Computed values

Formula & Symmetry & Case & Method & Remark & Result \\
\hline
surface-fluorinated bixbyite In$_{2}$O$_{3}$(111) (3.4 F_br/nm²) & - & C atom (in C3H9Si; bonded to 3 H and Si; one of 3 alike) of reacted SiMe3Cl (split into C3H9FSi (with F from the slab, with no bond to the surface) and Cl (on In)), coverage 0.56 per nm² & r2SCAN+rVV10 & other products may be lower & shortest C–H bond 1.09 angstrom; maximum C–H bond length 1.10 angstrom; d(C–Si) 1.85 angstrom; vertical offset Δz from the highest non-H atom of the pre-adsorption surface 1.9 angstrom \\
bare Ru(0001) & - & ordered monolayer of the thiol C18H38S (R-SH → RS* + ½ H2, R = octadecyl), 4.54 molecules per nm², 2 per cell & optB88-vdW on rev-vdW-DF2 geometries & not checked against measurements; noisy by about 0.05 eV & substrate workfunction (WF) before SAM deposition 5.32 eV \\
(0001)-oriented hexagonal La$_{2}$O$_{3}$ with a hydroxylated surface carrying 10.0 OH sites per nm² & - & Ta atom (in C6H19N3OTa; bonded to 3 N and O, and to 2 O of the surface) of the adsorbed product of the step O-Ta(NMe2)4* + H2O → O-Ta(NMe2)3(OH)* + HNMe2 (earlier: Ta(NMe2)5 binds at O-H and loses NMe2 as HNMe2), coverage 0.83 per nm² & PBEsol ΔSCF on r2SCAN+rVV10 geometries & not checked against measurements; one of several forms of this termination; the surface is metastable, as it has a lower form; the product may have lower forms; a little less sure, as it converged slowly; less sure for a transition metal in a compound & Ta 4f7/2 CLS relative to Ta with 5 N neighbors in gaseous Ta(N(CH3)2)5 -0.94 eV \\
ordered Ga$_{0.75}$Al$_{0.25}$P & P$\bar{4}$3m & gold dopant on a gallium site, an ordered alloy & DFT-HSE06 & spin-orbit coupling matters here, and is left out; less sure for a partly filled d or f shell & (0/-1) charge transition level above the VBM 0.68 eV; (0/-1) charge transition level below the CBM 1.61 eV; (-1/-2) charge transition level above the VBM 1.19 eV; (-1/-2) charge transition level below the CBM 1.10 eV \\
Ge & - & phosphorus interstitial, charge -1, no free-carrier scattering, 1e20 defects/cm³ & PBEsol (partly with r2SCAN force constants) + T-matrix and Boltzmann transport & the same calculation in r2SCAN missed its lab check on dopants that give free carriers; rough, as its electronic state depends on the k-points; the host's gap nearly or wholly closes in this functional; rough, as an atom is too loosely held to be harmonic; sensitive to a small gap between the defect's levels & κ$_{ph}$ at 300 K for a 20 nm phonon-boundary scattering length 5.28 W/mK; κ$_{ph}$ at 300 K for a 100 nm phonon-boundary scattering length 8.88 W/mK; κ$_{ph}$ at 300 K for a 1000 nm phonon-boundary scattering length 12.7 W/mK \\
single Ta atom adsorbed on the Cu(100) surface at a biaxial tensile strain of 1.5% & - & - & r2SCAN+rVV10 & functionals disagree on its spin & energy change when the adatom swaps with a surface atom -1.506 eV \\
amorphous Ga2O3 & - & O atom (bonded to 3 Ga; 3.33 Å from the defect) at an O vacancy (charge +2; the missing O was bonded to 3 Ga; nearest metals Ga at 1.8 Å, Ga at 2.1 Å, Ga at 2.4 Å, Ga at 2.8 Å and Ga at 3.3 Å) & DFT-r2SCAN & not checked against measurements; a learned potential made the glass; the structure isn't a minimum in HSE06; includes a lasting rearrangement of the glass; without the cell's charged background, about 0.2 eV higher per unit of positive charge; with the core hole its sign may differ & O 1s binding energy shift in the initial-state approximation, relative to the O mean in the pristine film 0.32 eV; initial-state chemical shift of the O 1s XPS binding energy from the same atom's defect-free value 0.30 eV \\
α-cristobalite SiO$_{2}$(101) with a single-silanol density of 4.9 nm⁻² & - & reaction La-O-H* + InMe3 → La-O-InMe2* + CH4 (next cycle's ligand exchange; following O-H* + LaCp3 → O-La(C5H5)2* + CpH and then O-La(C5H5)2* + H2O → O-La(C5H5)(OH)* + CpH and then O-La(C5H5)(OH)* + H2O → O-La(OH)2* + CpH; the grafted La is bonded to two O and two OH of the surface), 1.63 nm² cell & r2SCAN+rVV10 & the reference surface relaxed to a lower form; the starting fragment isn't quite the equation's & vacuum-referenced highest occupied level of the unreacted slab -6.94 eV; lowest unoccupied orbital energy of the unreacted slab on the vacuum scale -1.27 eV; surface-normal dipole of the simulation cell at the TS minus that of the surface before reaction (positive outwards) -0.16 e Å \\